{"compound": "Nb2Re3", "space_group": "C2/m", "method": "HSE06", "calculated band gap [eV]": 0.00}
{"compound": "BaLaCu4", "space_group": "P6/mmm", "method": "r²SCAN+D4", "calculated band gap [eV]": 0.00}
{"compound": "BaLaZn2Sn2", "space_group": "P-3m1", "method": "HSE06", "calculated band gap [eV]": 0.00}
{"compound": "BaCdTiSe4", "space_group": "P4/nbm", "system": "on the lattice of BaZnTiSe4", "method": "HSE06", "calculated band gap [eV]": 2.41}
{"compound": "TaPd", "space_group": "P4/nmm", "system": "-0.8% uniaxial strain along [100]", "method": "HISS", "calculated band gap [eV]": 0.00}
{"compound": "Lu2MnCo2", "space_group": "Immm", "system": "on the lattice of Y2MnCo2", "method": "PBEsol", "calculated band gap [eV]": 0.00}
{"compound": "Ga2AlP2As", "space_group": "Imm2", "method": "HSE06", "calculated band gap [eV]": 2.17}
{"compound": "Zr4O2SbS", "space_group": "P-6m2", "system": "on the lattice of Zr4C2SbS", "method": "r2SCAN", "calculated band gap [eV]": 0.00}